Computed values

| Compound | Symmetry | Functional | Remark | Formation enthalpy [eV per atom] | experiment |
|---|---|---|---|---|---|
| InScRbCsO4 | P2/m | SevenNet-0 (machine-learned potential) | - | -2.02 | - |
| Ti4GeC2Sb | P-6m2 | DFT-HSE06 | doubtful: it includes the strain energy of another functional's geometry | -0.85 | - |
| Mg3AuGa3Ge2 (magnesium gold gallium germanide) | P-62m | DFT-HSE06 | - | -0.23 | - |
| intermetallic Ta2Ir | I4/mmm | PET-MAD-S 1.6 (machine-learned potential) | - | -0.41 | - |
| Ta3VW4 | Cmmm | r2SCAN+D3(BJ)-ATM | - | -0.05 | - |
| intermetallic CaNi2Cd | R-3m | MACE-MPA-0 (machine-learned potential) | - | -0.06 | - |
| ordered Mg0.2Cd0.8Se0.6Te0.4 | R3m | DFT-PBEsol | - | -0.59 | - |
| ordered BiTeI0.75Cl0.25 | Cm | DFT (LDA) | - | -0.54 | - |
| KBa2ReO6 | Fm-3m | SCAN | - | -2.42 | - |
| intermetallic Pd2NiSn | Fm-3m | AM05 | doubtful: it includes the strain energy of another functional's geometry | -0.31 | - |
| Rb4GaBr5 | I4 | rev-vdW-DF2 | doubtful: it includes the strain energy of another functional's geometry | -1.72 | - |
| AlGa4As4N | P1 | PET-OMat-S+D3(BJ) (machine-learned potential) | - | -0.34 | - |
| ordered Mg0.25Zn0.75S0.5Se0.5 | R3m | DFT-r2SCAN | - | -1.04 | - |
| TaTiMo2P4 (tantalum titanium molybdenum phosphide) | Amm2 | BEEF-vdW | - | -0.81 | - |
| GaAl2PN2 | P3m1 | DFT-PBEsol | - | -0.75 | - |
| CuNa4NCl2 | Immm | DFT-PBEsol | - | -0.89 | - |
| YBi3O4Se2 | Amm2 | DFT-r2SCAN | - | -1.63 | - |
| intermetallic HfAgSn | P63mc | MACE-MPA-0 (machine-learned potential) | - | -0.13 | - |
| BeTe (beryllium telluride) | P42/mnm | DFT-PBEsol | - | -0.28 | - |
| intermetallic CaAlNbIr2 | I-4m2 | r2SCAN-L | - | -0.70 | - |
| montroydite (HgO) | Pnma | rVV10 | - | -0.41 | formation enthalpy -21.6 kcal/mol (291 K) |
| As3PS6 | P21 | r2SCAN+D3(BJ)-ATM | - | -0.24 | - |
| ordered Si0.5Ge0.25Sn0.25 | Pmm2 | DFT (LDA) | - | 0.10 | - |
| InGa3Sb3As | Cm | DFT-r2SCAN | - | -0.24 | - |